Within r²SCAN, Ti$_{4}$ZnInC$_{2}$ (space group P-6m2, no. 187) is found to have a formation energy per atom of -0.69 eV atom⁻¹.

Within HSE, K$_{2}$LuScS$_{4}$ (space group P2/m, no. 10) is found to have a formation energy per atom of -1.99 eV atom⁻¹.